4H-SiC [P63mc], Sc on Si's site next to vanadium (V, which isn't a vacancy) on Si's site, 4H polytype, charge +1, spin 1/2, on the quasi-cubic site of Si and the quasi-cubic site of Si, about C1 symmetry, nucleus: C with 4 Si at 1.90 to 1.95 Å and 1 Sc at 2.94 Å, 3.17 Å from the atom with the most spin; HSE; principal ¹³C hyperfine value (smallest in size) 2.67 MHz; principal ¹³C hyperfine value (middle in size) 3.09 MHz; principal ¹³C hyperfine value (largest in size) 12.6 MHz; core-polarization part of the isotropic ¹³C hyperfine coupling -3.42 MHz
cubic C [Fd-3m, #227], defect pair of a substitutional beryllium impurity and a substitutional boron impurity, charge 0, spin 1/2, about Cs symmetry, nucleus: C with 4 C at 1.53 to 1.55 Å, 2.41 Å from the atom with the most spin, mean of 2 alike; HSE (remark: probably depends on the cell's size); principal ¹³C hyperfine value (smallest in size) 6.74 MHz; principal ¹³C hyperfine value (middle in size) 6.90 MHz; principal ¹³C hyperfine value (largest in size) 21.3 MHz; core-polarization part of the isotropic ¹³C hyperfine coupling -5.05 MHz